Simulation summary

Formula; Symmetry; System; Method; HSE06 electron DOS mass [m0]
Sc2Ga4O9; C2/m, no. 12; carriers: electrons; HSE06 with spin-orbit coupling where it matters, at 300 K; 0.41
PbAs2O6; P-31m, no. 162; -; HSE06 with spin-orbit coupling where it matters, at 300 K; 0.37
BeSi4O9; C2, no. 5; carriers: electrons; HSE06 with spin-orbit coupling where it matters, at 300 K; 0.50